[ωB97X-D3(BJ)] gas-phase reaction MoO2(acac)2 + cyclo[NHSiH2NHSiH2] → MoO2(NHSiH2NHSiH2OC(CH3)(CHC(O)(CH3)))(acac), second reactant: a molecular model of a silazane ring of two Si; surface modeled: silicon nitride; acac: acetylacetonate: first reactant's reacting Mo–O bond length = 2.00 angstrom, MBO of the reacting Mo–O bond in reactant 1 = 0.95, q(Mo) (Hirshfeld, reactant 1) = 0.93 e
[transition-state theory on HSE06-D3(BJ)//r2SCAN+rVV10] α-cristobalite SiO2(101) with 4.9 single silanols per nm², etch step (*O)ZrF3 + HF(g) → *OH + ZrF4(g) (HF breaking the last Zr-O back bond; once the site has reacted with 2 HF; Zr in place of the reacting Si atom; the site also has a dative bond to *OH), 1.63 nm² cell (remark: r2SCAN+rVV10 missed its lab check on barriers; the products lie above the transition state; the saddle may be that of another motion): log₁₀ of the barrier-crossing rate (s⁻¹ per free site) from the gas phase at 25 °C and 1 Torr = -2.4, log₁₀ of the barrier-crossing rate (s⁻¹ per free site) from the gas phase at 250 °C and 1 Torr = -0.6, log₁₀ of the barrier-crossing rate (s⁻¹ per free site) from the gas phase at 600 °C and 1 Torr = 0.5, base-10 logarithm of the first-order rate constant in s⁻¹ for reaction of the adsorbed reactant at 25 °C = -1.0, base-10 logarithm of the first-order rate constant in s⁻¹ for reaction of the adsorbed reactant at 250 °C = 4.4, base-10 logarithm of the first-order rate constant in s⁻¹ for reaction of the adsorbed reactant at 600 °C = 7.3
[r2SCAN with semicore states] amorphous Ga-Zn oxide (Ga:Zn = 1:2), Zn atom (bonded to 4 O at 1.91 to 2.16 Å), defect-free, quenched sample 4 (remark: such values missed their lab check; a learned potential made the glass): nuclear quadrupole coupling constant C_Q of ⁶⁷Zn = -25.7 MHz
[rev-vdW-DF2] the reaction AlCl3* → AlCl2* + Cl* on Al-terminated Al3Ti(110) precovered with 8.6 CH3 per nm², 1.4 nm² cell (remark: this method missed its lab check on clean surfaces' barriers; the layer has a lower arrangement that the search missed; the barrier may be far too high, as the path may not begin at the reactant's lowest pose; the surface itself rearranges; counts from the reactant's rearranged layer; the top may be too high, as its layer is in a higher form than the reactant's; the layer is metastable; only an estimate, as no saddle converged; it binds differently on the clean surface): change in apparent activation energy relative to the clean surface, both measured from the gas phase = 3.10 eV
[r2SCAN] Si (Fd-3m), silicon vacancy at the vacancy-type Frank partial dislocation, Burgers vector 1/3⟨111⟩, line along ⟨110⟩, fault plane (111), core structure: 5/7 ring, with every atom fourfold, one defect per 15.4 Å of line: relaxation volume in the bulk, charge state 0 = -21.2 Å^3
[rev-vdW-DF2] Ru(0001) surface with a (2×2) overlayer of O in hcp hollows at 0.25 ML coverage, band of the symmetric C-H stretch of CH3 bonded to Ru (one mode per cell) at the reacting site after the step InMe3 → InMe2* + Me*, supercell cross-section 1.0 nm² (remark: the product may have lower forms): average length of the stretching bonds = 1.107 angstrom
[r2SCAN+rVV10] bare cubic TaN(100), distorted, F atom (bonded to C, and to Ta of the surface) of intact adsorbed CHF3, coverage 0.65 per nm² (remark: the thin slab distorts; the surface is metastable, as it has a lower form): fluorine–carbon bond length = 1.38 angstrom, F–Ta bond length to the surface = 2.47 angstrom, height above the topmost non-hydrogen atom of the adsorbate-free surface = 1.8 angstrom
[DD-RSH-CAM] monoclinic ZrO2 (P21/c), Co on Zr's site (remark: a further charge may be stable; this method missed its lab check): highest stable charge q = 2 e
[HSE06 on r2SCAN+rVV10 geometries] polar orthorhombic (Pca21) Hf0.5Zr0.5O2 with uncompensated vacancies on 1.56% of the O sites, (111) film at 0% biaxial strain, one quasi-random Hf16Zr16O63 cell, uniform polarization reversal through the tetragonal structure (remark: not checked against measurements): ferroelectric switching barrier = 58.0 meV per formula unit
[r2SCAN] Mg at the Sc site of the Σ11 (113) symmetric tilt grain boundary about [1-10] in L1₂ Al₃Sc, solute coverage 0.9 atoms/nm²: d_min(Mg-Al) = 2.82 angstrom, d_min(Mg-Sc) = 2.87 angstrom, q_Bader(Mg solute) = 1.50 e, increase in normal expansion over the pure, solute-free grain boundary = -0.02 angstrom
[HSE06] orthorhombic-phase (100) Hf₀.₅Zr₀.₅O₂ on top of a-SiO₂, O atom (bonded to 2 Hf at 2.00 to 2.26 Å and 2 Zr at 2.22 to 2.28 Å; 3.2 Å from the defect's centre; 2.4 Å into the orthorhombic Hf0.5Zr0.5O2 from the interface) at an O vacancy with added F (charge +1; 0.4 Å into the orthorhombic Hf0.5Zr0.5O2 from the interface) in a stack (remark: one small model of the interface; the alloy is an ordered stand-in): IAO partial charge on O in the ground state = -0.80 e
[HISS] an O vacancy with added N near the interface of amorphous SiO2 on β-Ga2O3(-201), 1.0 Å into the β-Ga2O3 from interface 1 (remark: one site in one model; a metastable level in HSE06; the passivant doesn't stay bonded at the defect; the defect moves or rebonds away from this site; includes a wider rearrangement of the stack; the same calculation in HSE06 missed its lab check): ε(+4/+3) − E_VBM(β-Ga₂O₃) = 2.81 eV
[rev-vdW-DF2] Mo(acac)3 adsorbed on Mo(110) precovered with 6.8 NH per nm², 1.75 nm² cell, acac: acetylacetonate: net QTAIM charge on the adsorbate = -2.87 e, work-function difference between the surface with and without the adsorbate = -0.22 eV, highest adsorbate normal-mode frequency (harmonic approximation) = 3088 cm^-1
[HSE06 on r2SCAN geometries] amorphous In-Ga-Zn-O (In:Ga:Zn = 3:1:1), O atom (bonded to 2 In and 1 Ga; 2.79 Å from the defect) at interstitial H (charge -1; as H on metal; nearest metals In at 1.9 Å, In at 2.2 Å, Ga at 2.8 Å, Zn at 2.9 Å and In at 2.9 Å) (remark: such values missed their lab check; a learned potential made the glass; usually not the lowest form at this charge): ¹⁷O C_Q = 6.03 MHz
[transition-state theory on PBEsol with r2SCAN+rVV10's prefactor] a single Al adatom on Ag(111) under 3% of biaxial tension (remark: not checked against measurements; the prefactor is assumed, and may be tenfold off): k_ex per path, adatom ↔ surface atom (T = 25 °C) = 2100 s⁻¹, k_ex per path, adatom ↔ surface atom (T = 100 °C) = 140000 s⁻¹, k_ex per path, adatom ↔ surface atom (T = 250 °C) = 1.8e+07 s⁻¹, k_ex per path, adatom ↔ surface atom (T = 400 °C) = 2.5e+08 s⁻¹
[HSE06] 2H-AlN, Mg–B defect pair (Mg_{Al}–B_{Al}), charge q = +1, electron spin 1, symmetry ≈ Cs: total spin-up minus spin-down population of the Al atoms = 0.00 electrons, total spin-up minus spin-down population of the B atoms = 0.00 electrons, total spin-up minus spin-down population of the Mg atoms = 0.02 electrons, total spin-up minus spin-down population of the N atoms = 1.98 electrons
[HSE06 on r2SCAN+rVV10 geometries] Sr-substituted polar orthorhombic Hf₀.₅Zr₀.₅O₂ with Sr on 3.12% of cation sites and 1.56% of the O sites vacant to compensate it, (001) thin film, +1% epitaxial strain, one Zr₁₆Hf₁₅SrO₆₃ SQS supercell, lowest unconstrained path found for ferroelectric switching of 32 f.u.: calculated band gap E_g (at the transition state) = 5.17 eV
[HSE06-D3(BJ)//r2SCAN+rVV10 with a ωB97M-V cluster correction] β-Si₃N₄(0001) functionalized with 6.0 NH₂ and 6.0 NH per square nanometer, reaction N-Si(SiCl3)(NH2)2* + NH3 → N-Si(NH2)3* + SiHCl3 (co-reactant's ligand exchange; following N-H* + Si2Cl6 → N-Si(SiCl3)Cl2* + HCl and then N-Si(SiCl3)Cl2* + NH3 → N-Si(SiCl3)Cl(NH2)* + HCl and then N-Si(SiCl3)Cl(NH2)* + NH3 → N-Si(SiCl3)(NH2)2* + HCl; the grafted Si is bonded to one NH of the surface; SiCl3 = trichlorosilyl), slab area 1.50 nm² per cell (remark: r2SCAN+rVV10 missed its lab check on barriers): energy barrier relative to the adsorbed reactants = 0.63 eV, relative energy of the TS (separated reactants = 0) = 0.24 eV, reverse activation barrier E_a,r with respect to the adsorbed products = 1.28 eV, overall ΔE‡ including the desorption step (greatest rise from any state to any that follows it) = 0.68 eV
[rev-vdW-DF2//r2SCAN+rVV10] ZrF₄ (amorphous), reaction Zr* + 4 F* + 4 SiI4(g) → Zr vacancy + ZrI4(g) + 4 SiFI3(g) at a top Zr atom (originally bonded to 6 F), 1.39 nm^2 surface supercell (remark: r2SCAN+rVV10 missed its lab check on which materials etch; one site of one small amorphous model): ΔE_overall per atom removed = 1.71 eV
[rev-vdW-DF2//r2SCAN+rVV10] H-terminated Ge(111) (one H per surface Ge atom), etch step (*Ge)2Ge(OH)2 + H2O(g) + NH3(g) → (*Ge)Ge(OH)3 + *GeH + NH3(g) (H2O breaking the Ge-Ge back bond, with NH3 as the proton's relay; once the site has reacted with 1 H2O), supercell cross-section 1.25 nm² (remark: not checked against measurements): coadsorption energy E_coads of both reactant molecules (negative = bound) = -0.94 eV, energy of reaction for infinitely separated reactants and products = 0.28 eV, reaction energy ΔE_r (free reactants to adsorbed products, desorption excluded) = 0.09 eV, desorption energy E_des of the volatile product = 0.20 eV
[RPBE//rev-vdW-DF2] the reaction CH3CH(CH3)OH* → CH3C(CH3)OH* + H* on Rh(111) precovered with 3.0 CH2CHCH2 per nm², 1.01 nm² cell (remark: it binds differently on the clean surface): change in apparent activation energy relative to the clean surface, both measured from the gas phase = 0.99 eV
[ωB97M-V//r2SCAN+rVV10] NF3 adsorbed on a free monolayer of MoS2, with one top S in 16 missing, coverage 0.72 per nm², intact (remark: not checked against measurements; at best metastable, as a reacted form is lower in r2SCAN+rVV10): adsorption energy, defined as E(adsorbate/surface) − E(surface) − E(free adsorbate) = -0.25 eV
[r2SCAN on HSE06 geometries] corundum (Al₂O₃), Cu–N defect pair (Cuᵢ–N_{O}), charge +1, spin 1/2, about C1 symmetry, nucleus: N with 4 Al at 1.88 to 2.00 Å and 1 Cu at 1.90 Å, part of the defect, 1.9 Å from the atom with the most spin (remark: in a test radical the isotropic part was over 25% off the all-electron value): ¹⁴N Fermi contact hyperfine constant = 16.8 MHz, ¹⁴N dipolar HFCC A_dip (A∥ = A_iso + 2A_dip) = 10.7 MHz
[DD-PBE0 on HSE06 geometries] hexagonal GaN, vacancy–Mn defect pair (Va_{Ga}–Mn_{Ga}), charge -3, spin 2, about Cs symmetry, nucleus: N with 1 Mn at 1.83 Å and 2 Ga at 1.87 Å, 1.83 Å from the atom with the most spin (remark: may be spin-contaminated): ¹⁴N Fermi contact hyperfine constant = 0.00 MHz, ¹⁴N dipolar HFCC A_dip (A∥ = A_iso + 2A_dip) = -4.03 MHz, ¹⁴N quadrupole coupling constant e²qQ/h = -1.86 MHz, spin density integrated over the atom's Voronoi cell = -0.195 electrons
[optB88-vdW//rev-vdW-DF2] SiI₂CH₃* → SiICH₃* + I* on Si-terminated HfSi(210) (b < c < a) (remark: the same calculation in rev-vdW-DF2 missed its lab check): energy barrier for the surface reaction from the adsorbed initial state = 0.04 eV
[r2SCAN] interstitial La in amorphous Cu₅₀Ta₅₀, seeded in the largest open-volume sites and relaxed, site-averaged (remark: not checked against measurements; a learned potential made the glass): formation energy in the La-rich limit (bulk La reference) = 1.81 eV
[r2SCAN] amorphous In-Ga oxide (In:Ga = 1:2), Ga atom (bonded to 5 O; 3.41 Å from the defect) at an O vacancy holding one H (charge -1; as H on metal; the missing O was bonded to 3 Ga; nearest metals Ga at 1.6 Å, In at 2.2 Å, Ga at 2.3 Å, Ga at 2.9 Å and Ga at 3.4 Å) (remark: such values missed their lab check; a learned potential made the glass; metals trap two of the electrons, and in HSE06 such forms are almost never as stable as charge +1): ⁷¹Ga QCC (C_Q) = 17.3 MHz, asymmetry η_Q of the quadrupole coupling tensor = 0.70
[r2SCAN] intermetallic RuAl (Pm-3m), decohesion between adjacent (311) planes, split across an interplanar gap of 0.45 Å, exposing ruthenium on one face and aluminum on the opposite face (remark: r2SCAN probably overstates the clean faces' magnetism): traction at a rigid opening displacement of 0.15 Å = 18.2 GPa, traction at a rigid opening displacement of 0.3 Å = 29.0 GPa, traction at a rigid opening displacement of 0.45 Å = 34.6 GPa, traction at a rigid opening displacement of 0.6 Å = 36.3 GPa, traction at a rigid opening displacement of 0.8 Å = 34.9 GPa, traction at a rigid opening displacement of 1.05 Å = 30.7 GPa
[r2SCAN+rVV10] a shorted capacitor of polar (Pca21) Hf0.5Zr0.5O2 (001) between Ta-ended TaC(111) electrodes, 8 cation planes thick, ordered alloy, rock-salt TaC strained to fit the film, abrupt single-domain model, polarization counted from cubic fluorite, polarized from bottom to top, with one O moved from the film's outermost layer into the electrode at the top interface, one per 79 Å², neutral cell, planes counted from the interface that the polarization points away from (remark: not checked against measurements; an electrode reconstructed; the defect may be spread over several sites): mean net Bader charge on the cations of cation layer 1 = 2.33 e, mean net Bader charge on the cations of cation layer 2 = 2.66 e, mean net Bader charge on the cations of cation layer 3 = 2.67 e, mean net Bader charge on the cations of cation layer 4 = 2.67 e, mean net Bader charge on the cations of cation layer 5 = 2.67 e, mean net Bader charge on the cations of cation layer 6 = 2.67 e
[HSE06] hafnium zirconium oxide (HfZrO₄) (Pc), vacancy–Ga defect pair (Va_{O}–Ga_{Hf}), polar orthorhombic phase, Hf and Zr in alternate (001) planes, charge -2, spin 1/2, on the O site with 2 Hf and 1 Zr at a mean 2.11 Å, about C1 symmetry, nucleus: O with 2 Zr at 2.10 to 2.15 Å and 1 Hf at 2.14 Å, 4.08 Å from the atom with the most spin: oxygen-17 hyperfine interaction tensor eigenvalue closest to zero = -11.4 MHz, oxygen-17 hyperfine interaction tensor eigenvalue with the middle absolute value = -11.6 MHz, ¹⁷O principal hyperfine coupling constant (largest in magnitude) = -16.7 MHz, core-polarization contribution to the ¹⁷O isotropic hyperfine coupling constant = 1.16 MHz
[RPBE on rescaled r2SCAN geometries] iridium oxide (IrO₂) (P4₂/mnm), Cl bound to the Ir vacancy, Cl coordinated by 4 O (remark: not checked against measurements): interstitial Cl–vacancy binding energy without zero-point correction (positive = attractive) = 3.30 eV, trapping energy of interstitial chlorine at the vacancy (positive if trapping is favourable, including r2SCAN zero-point energy) = 3.31 eV
[r2SCAN] amorphous oxide of In and Zn in the atomic ratio 2:1, O atom (bonded to 2 In and 1 Zn; 3.35 Å from the defect) at interstitial H (charge +1; as a hydroxyl; nearest metals Zn at 2.4 Å, Zn at 2.5 Å, In at 2.6 Å, Zn at 2.6 Å and Zn at 3.0 Å) (remark: not checked against measurements; a learned potential made the glass; without the cell's charged background, about 0.2 eV higher per unit of positive charge; with the core hole its sign may differ): initial-state O 1s core-level shift (CLS) from the mean O binding energy in the defect-free film = -0.76 eV, O 1s binding energy shift in the initial-state approximation, relative to the same atom without the defect = -0.09 eV